amorphous indium gallium oxide with an atomic In:Ga ratio of 3:1, Ga atom (with a share of the trapped electrons; neighbours O at 1.84, 1.90 and 1.99 Å; nearest metal In at 2.82 Å; 1.6 Å from the defect) at an O vacancy with one H 2.3 Å away (charge -1; as H on metal; the missing O was bonded to 4 In; the metals nearest to the vacant site are Ga at 1.6 Å, In at 2.2 Å, In at 2.3 Å, In at 2.6 Å and In at 3.7 Å); LAK on r²SCAN geometries (remark: such values missed their lab check; a learned potential made the glass; it may ionize in a larger cell; metals trap two of the electrons, and in HSE06 such forms are almost never as stable as charge +1; the sign means little, as η is near 1); quadrupole coupling C_Q of ⁷¹Ga: 26.0 MHz; field-gradient asymmetry η: 0.92
amorphous In-Ga-Zn oxide (In:Ga:Zn = 1:1:2), Ga atom (bonded to 4 O at 1.81 to 1.87 Å), defect-free, quenched sample 8; r2SCAN meta-GGA (remark: such values missed their lab check; a learned potential made the glass); quadrupole coupling C_Q of ⁷¹Ga: 16.0 MHz; field-gradient asymmetry η: 0.39
non-crystalline In–Ga–Zn oxide with [In]:[Ga]:[Zn] = 1:4:1, Ga atom (neighbours O at 1.86, 1.87 and 1.90 Å; H at 1.55 Å; nearest metal Zn at 2.96 Å; 1.55 Å from the defect) at an O vacancy holding one H (charge +1; as H on metal; the missing O was bonded to 1 In and 3 Ga; nearest metals Ga at 1.9 Å, Ga at 2.1 Å, Ga at 2.5 Å, In at 2.5 Å and Ga at 3.2 Å); r2SCAN meta-GGA (remark: such values missed their lab check; a learned potential made the glass; the sign means little, as η is near 1); quadrupole coupling C_Q of ⁷¹Ga: 26.3 MHz; field-gradient asymmetry η: 0.91
amorphous In-Ga oxide (In:Ga = 1:1), Ga atom (bonded to 4 O; 2.57 Å from the defect) at interstitial H (charge -1; as H on metal; nearest metals Ga at 1.5 Å, Ga at 2.6 Å, Ga at 2.9 Å, In at 2.9 Å and Ga at 3.0 Å); LAK on r²SCAN geometries (remark: such values missed their lab check; a learned potential made the glass; usually not the lowest form at this charge; includes a lasting rearrangement of the glass); quadrupole coupling C_Q of ⁷¹Ga: 35.4 MHz
amorphous In-Ga-Zn oxide (In:Ga:Zn = 1:3:6), Ga atom (bonded to 4 O; 2.81 Å from the defect) at an O vacancy with one H 2.5 Å away (charge -1; as H on metal; the missing O was bonded to 1 Ga and 2 Zn; the metals nearest to the vacant site are Zn at 1.3 Å, Ga at 1.7 Å, Ga at 2.8 Å, Zn at 2.9 Å and Zn at 3.4 Å); r2SCAN meta-GGA (remark: such values missed their lab check; a learned potential made the glass; metals trap two of the electrons, and in HSE06 such forms are almost never as stable as charge +1); quadrupole coupling C_Q of ⁷¹Ga: 11.1 MHz; field-gradient asymmetry η: 0.37
amorphous gallium zinc oxide with an atomic Ga:Zn ratio of 1:1, Ga atom (bonded to 4 O; 3.07 Å from the defect) at interstitial H (charge -1; as H on metal; nearest metals Zn at 1.6 Å, Zn at 1.8 Å, Ga at 3.1 Å, Ga at 3.1 Å and Zn at 3.3 Å); r2SCAN meta-GGA (remark: such values missed their lab check; a learned potential made the glass; usually not the lowest form at this charge; the sign means little, as η is near 1); quadrupole coupling C_Q of ⁷¹Ga: 15.7 MHz; field-gradient asymmetry η: 0.90
non-crystalline In–Ga–Zn oxide with [In]:[Ga]:[Zn] = 3:2:1, Ga atom (bonded to 4 O; to 5 O without the defect; 2.28 Å from the defect) at an O vacancy (charge +2; the missing O was bonded to 1 In, 1 Ga and 2 Zn; nearest metals Ga at 2.3 Å, Zn at 2.3 Å, Zn at 2.5 Å, In at 2.6 Å and Zn at 3.1 Å); HSE06 on r²SCAN geometries (remark: such values missed their lab check; a learned potential made the glass); quadrupole coupling C_Q of ⁷¹Ga: -19.8 MHz
non-crystalline In–Ga–Zn oxide with [In]:[Ga]:[Zn] = 2:1:3, Ga atom (bonded to 5 O; to 4 O without the defect; 2.87 Å from the defect) at interstitial H (charge +1; as a hydroxyl; nearest metals Zn at 2.6 Å, Ga at 2.8 Å, In at 2.8 Å, In at 2.8 Å and Ga at 2.9 Å); LAK on r²SCAN geometries (remark: such values missed their lab check; a learned potential made the glass; includes a lasting rearrangement of the glass); quadrupole coupling C_Q of ⁷¹Ga: 21.4 MHz
amorphous gallium zinc oxide with an atomic Ga:Zn ratio of 1:2, Ga atom (bonded to 4 O; 3.17 Å from the defect) at interstitial H (charge -1; as H on metal; nearest metals Zn at 1.6 Å, Zn at 1.8 Å, Ga at 3.2 Å, Ga at 3.4 Å and Zn at 3.5 Å); HSE06 on r²SCAN geometries (remark: such values missed their lab check; a learned potential made the glass; usually not the lowest form at this charge; includes a lasting rearrangement of the glass); quadrupole coupling C_Q of ⁷¹Ga: 24.6 MHz
amorphous gallium zinc oxide with an atomic Ga:Zn ratio of 2:1, Ga atom (bonded to 4 O; 3.28 Å from the defect) at an O vacancy holding one H (charge +1; as H on metal; the missing O was bonded to 2 Ga and 1 Zn; nearest metals Zn at 1.7 Å, Ga at 1.8 Å, Ga at 3.1 Å, Ga at 3.3 Å and Ga at 3.3 Å); r2SCAN meta-GGA (remark: such values missed their lab check; a learned potential made the glass); quadrupole coupling C_Q of ⁷¹Ga: 19.3 MHz; field-gradient asymmetry η: 0.71
amorphous In-Ga-Zn oxide (In:Ga:Zn = 1:3:2), Ga atom (bonded to 4 O; 3.77 Å from the defect) at an O vacancy (charge 0; the missing O was bonded to 1 Ga and 3 Zn; nearest metals Zn at 1.2 Å, Ga at 1.4 Å, Zn at 3.0 Å, Zn at 3.2 Å and Ga at 3.2 Å); r2SCAN meta-GGA (remark: such values missed their lab check; a learned potential made the glass; includes a lasting rearrangement of the glass); quadrupole coupling C_Q of ⁷¹Ga: -17.3 MHz; field-gradient asymmetry η: 0.26
non-crystalline In–Ga–Zn oxide with [In]:[Ga]:[Zn] = 2:1:1, Ga atom (bonded to 4 O; to 5 O without the defect; 2.37 Å from the defect) at an O vacancy (charge +2; the missing O was bonded to 3 In and 1 Ga; nearest metals In at 2.2 Å, In at 2.3 Å, Ga at 2.4 Å, In at 2.5 Å and In at 3.3 Å); r2SCAN meta-GGA (remark: such values missed their lab check; a learned potential made the glass; the sign means little, as η is near 1); quadrupole coupling C_Q of ⁷¹Ga: -14.4 MHz; field-gradient asymmetry η: 0.99
amorphous In-Ga-Zn oxide (In:Ga:Zn = 2:3:1), Ga atom (bonded to 4 O; 3.89 Å from the defect) at an O vacancy with one H 2.6 Å away (charge -1; as H on metal; the missing O was bonded to 3 In; the metals nearest to the vacant site are In at 1.5 Å, In at 2.0 Å, In at 2.3 Å, Ga at 3.1 Å and Zn at 3.2 Å); LAK on r²SCAN geometries (remark: such values missed their lab check; a learned potential made the glass; metals trap two of the electrons, and in HSE06 such forms are almost never as stable as charge +1); quadrupole coupling C_Q of ⁷¹Ga: 7.9 MHz
non-crystalline In–Ga–Zn oxide with [In]:[Ga]:[Zn] = 1:2:1, Ga atom (bonded to 4 O at 1.82 to 1.85 Å) (the higher in coupling of 2 such), quenched, defect-free, sample ID 6; HSE06 on r²SCAN geometries (remark: such values missed their lab check; a learned potential made the glass); quadrupole coupling C_Q of ⁷¹Ga: 19.1 MHz
amorphous In-Ga oxide (In:Ga = 2:1), Ga atom (bonded to 5 O at 1.88 to 2.02 Å), defect-free, quenched sample 7; HSE06 on r²SCAN geometries (remark: such values missed their lab check; a learned potential made the glass); quadrupole coupling C_Q of ⁷¹Ga: 15.2 MHz
amorphous indium gallium oxide with an atomic In:Ga ratio of 1:2, Ga atom (bonded to 4 O; to 5 O without the defect; 2.37 Å from the defect) at an O vacancy holding one H (charge +1; as H on metal; the missing O was bonded to 1 In and 3 Ga; nearest metals Ga at 1.9 Å, Ga at 1.9 Å, Ga at 2.4 Å, In at 2.7 Å and Ga at 3.2 Å); HSE06 on r²SCAN geometries (remark: such values missed their lab check; a learned potential made the glass); quadrupole coupling C_Q of ⁷¹Ga: 29.3 MHz
amorphous Ga-Zn oxide (Ga:Zn = 5:1), Ga atom (bonded to 4 O and 1 H; to 4 O without the defect; 1.65 Å from the defect) at interstitial H (charge -1; as H on metal; nearest metals Ga at 1.6 Å, Ga at 1.6 Å, Ga at 2.9 Å, Ga at 3.0 Å and Ga at 3.3 Å); LAK on r²SCAN geometries (remark: such values missed their lab check; a learned potential made the glass; usually not the lowest form at this charge); quadrupole coupling C_Q of ⁷¹Ga: 19.0 MHz
non-crystalline In–Ga–Zn oxide with [In]:[Ga]:[Zn] = 3:1:1, Ga atom (bonded to 4 O; 3.03 Å from the defect) at an O vacancy with one H 3.6 Å away (charge -1; as H on metal; the missing O was bonded to 3 In; the metals nearest to the vacant site are Ga at 1.7 Å, In at 1.7 Å, In at 2.3 Å, In at 3.1 Å and In at 3.1 Å); LAK on r²SCAN geometries (remark: such values missed their lab check; a learned potential made the glass; it may ionize in a larger cell; metals trap two of the electrons, and in HSE06 such forms are almost never as stable as charge +1; the sign means little, as η is near 1); quadrupole coupling C_Q of ⁷¹Ga: -15.1 MHz
amorphous indium gallium oxide with an atomic In:Ga ratio of 1:5, Ga atom (bonded to 4 O at 1.81 to 1.89 Å), quenched, defect-free, sample ID 6; HSE06 on r²SCAN geometries (remark: such values missed their lab check; a learned potential made the glass); quadrupole coupling C_Q of ⁷¹Ga: -16.3 MHz
amorphous In-Ga-Zn oxide (In:Ga:Zn = 5:1:3), Ga atom (with a share of the trapped electrons; neighbours O at 1.95, 1.98, 2.05 and 2.15 Å; nearest metal Zn at 2.75 Å; 1.56 Å from the defect) at an O vacancy with one H 3.0 Å away (charge -1; as H on metal; the missing O was bonded to 1 Ga and 2 Zn; the metals nearest to the vacant site are Ga at 1.6 Å, Zn at 1.7 Å, Zn at 2.0 Å, Zn at 3.0 Å and Zn at 3.2 Å); HSE06 on r²SCAN geometries (remark: such values missed their lab check; a learned potential made the glass; it may ionize in a larger cell; metals trap two of the electrons, and in HSE06 such forms are almost never as stable as charge +1); quadrupole coupling C_Q of ⁷¹Ga: -16.3 MHz; field-gradient asymmetry η: 0.20
amorphous Ga2O3, Ga atom (bonded to 4 O at 1.83 to 1.96 Å), defect-free, quenched sample 5; r2SCAN meta-GGA (remark: such values missed their lab check; a learned potential made the glass); quadrupole coupling C_Q of ⁷¹Ga: 22.4 MHz; field-gradient asymmetry η: 0.20